Computed values

We ran r2SCAN+rVV10 on (benzene)(1,3-cyclohexadiene)ruthenium adsorbed on α-cristobalite SiO2(101) with 2.4 OSiMe3 and 2.4 OH per nm² (molecular adsorption, coverage 0.61 nm⁻²) (remark: one of several forms of this termination) and found that its deformation energy of the surface is 0.02 eV, its adsorbate deformation energy is 0.01 eV, its interaction energy of adsorbate and substrate frozen in their adsorbed geometries is -0.55 eV and its non-local van der Waals contribution to the adsorption energy is -0.39 eV.

We ran r2SCAN+rVV10 on NH3/α-Al2O3(1-102), hydroxylated (terminal OH: 4.1 nm⁻², bridging OH: 4.1 nm⁻²) (molecular adsorption, coverage 0.82 nm⁻²) and found that its deformation energy of the surface is 0.52 eV, its adsorbate deformation energy is 0.03 eV, its interaction energy of adsorbate and substrate frozen in their adsorbed geometries is -2.54 eV, its non-local van der Waals contribution to the adsorption energy is -0.17 eV, its ΔZPE of adsorption is 0.16 eV and its maximum harmonic frequency of the adsorbate is 3533 cm-1.